Computed values

SCAN0 predicts that SrTeV$_2$O$_8$ (C2/m) has a calculated band-gap energy of 3.40 eV.
PBEsol+DMFT predicts that the point defect Pt$_{\mathrm{Rh}}$ in Rh-Pd compound RhPd$_7$ (Fm$\bar{3}$m) (on 1 of 4 sublattice sites) has a max. long-lived d moment (PM state) of 0.312 μB and a maximum instantaneous local moment of a d shell of 1.307 μB.
r²SCAN gives the point defect v$_{\mathrm{Sn}}^{×}$ (12-fold site) in Sc-Cu-Sn compound ScCu$_5$Sn$_2$ (P4/mmm) (supercell size: 32 atoms, reference: pure elements) (remark: doubtful: the cell isn't fully relaxed) a ΔE$_f$ of 2.31 eV.
HSE gives the InGa$_4$NAs$_4$ (11$\bar{2}$0) surface (R3m) (d$_{slab}$ = 3.9 Å) (remark: doubtful: it includes the strain energy of another functional's geometry) an E$_{surf}$ of 0.46 J/m².
r²SCAN gives the AgZnPO$_4$ (100) surface (I$\bar{4}$) (d$_{slab}$ = 12.8 Å) an E$_{surf}$ of 0.64 J/m².
MACE-MPA-0 (machine-learned potential) gives the Ni-Au-Cu compound Ni$_2$AuCu$_8$ (C2/m) a compression modulus of 144 GPa.
HSE predicts that the point defect C$_{\mathrm{N}}$ (1-fold site) in lithium nitride LiN$_3$ (R$\bar{3}$m) (on 1 of 24 sublattice sites) (remark: doubtful: it includes the strain energy of another functional's geometry) has a substitution energy of 2.98 eV.
r²SCAN predicts that the yttrium molybdenum antimonide Y$_6$MoSb$_2$ (P$\bar{6}$2m) has a volume of 28.1 Å³ per atom.
GGA-PBEsol gives a (100) thin film of Pd-Au-Al compound Pd$_2$Au$_6$Al (thickness ≈ 14 Å, indices referred to the ordered cell, Pt substituted for the outermost Au) a calculated band-gap energy of 0.00 eV.
LDA predicts that the AlB2-type HfB$_2$ (11$\bar{2}$0) surface (d$_{slab}$ = 10.9 Å) has a density of states within about 0.2 eV of the Fermi energy of 0.432 states/eV per atom.
HSE gives the point defect v$_{\mathrm{O}}^{×}$ (site 1 of 4) in ruthenium lead oxide RuPb$_3$O$_6$ (Cmc2$_1$) (supercell size: 40 atoms) a calculated largest gap near E$_F$ of 1.734 eV, a calculated energy gap between occupied and unoccupied states of 1.734 eV, a net spin magnetic moment per cell of 8 μB and a maximum spin magnetic moment on a single atom of 1.069 μB.
LDA predicts that the platinum cobalt nickel germanide PtCoNi$_2$Ge$_4$ (Pm) has a density of states within about 0.4 eV of the Fermi energy of 0.359 states/eV per atom.
HSE predicts that the Pd-Cu-In compound PdCu$_2$In (P4/mmm) has a density of states within about 0.4 eV of the Fermi energy of 0.289 states/eV per atom.
rVV10 predicts that a 2D form of GeSeTe (Pmm2) (1 layer thick) has a cleavage energy of 0.49 J/m².
rVV10 predicts that a 2D form of platinum palladium selenide PtPdSe$_4$ (C2/m) (layer count 2) has a cleavage energy of 0.66 J/m².
HSE gives a neutral H interstitial in TiCoNi2Al4 (P4/mmm) (32-atom cell) a density of states within about 0.4 eV of the Fermi energy of 0.320 states/eV per atom.
HSE gives Y₂SeSTe (Imm2) a volume of 31.1 Å³ per atom.
r²SCAN predicts that the point defect Si$_{\mathrm{Ge}}$ (site 7 of 7) in tin germanide SnGe$_7$ (Imm2) (on 1 of 28 sublattice sites) has a density of states within about 0.4 eV of the Fermi energy of 0.052 states/eV per atom.
r2SCAN+SOC predicts that Ba3ScZr2O9 (P-3m1) has a density of states within about 0.4 eV of the Fermi energy of 0.602 states/eV per atom.
r²SCAN gives the (110) surface of LiSb3O4Cl2 (Amm2) (5.6 Å film) (remark: doubtful: the cell's symmetry or starting geometry may have kept it from a lower structure) an E$_{surf}$ of 0.42 J/m².
GGA-PBEsol gives the (110) surface plane of V-Mn-Ru compound V$_2$MnRu$_3$ (P4/mmm) (d$_{slab}$ = 8.5 Å) (remark: not the ground state) a density of states within about 0.2 eV of the Fermi energy of 1.004 states/eV per atom, a degree of spin polarisation around E$_F$ of 11.29 % and a maximum spin magnetic moment on a single atom of 3.618 μB.
GGA-PBEsol predicts that In2SnTeO8 (Cmmm) has a lowest Γ-point phonon frequency excluding acoustic modes (imaginary reported as negative) of 78.71 1/cm.
MEAM (force field) predicts that the (10$\bar{1}$1) surface plane of Ca-Mg compound CaMg$_3$ (P6$_3$/mmc) (d$_{slab}$ = 15.7 Å) has an E$_{surf}$ of 0.62 J/m².
r²SCAN predicts that the (100) surface plane of Hf-In-Ga compound Hf$_2$In$_4$Ga (P4/mbm) (d$_{slab}$ = 15.0 Å) has a ⟨d$_{NN}$⟩ of 2.905 Å, a separation of the film's two opposite outermost atomic planes of 14.31 Å and a shortest interatomic distance of 2.793 Å.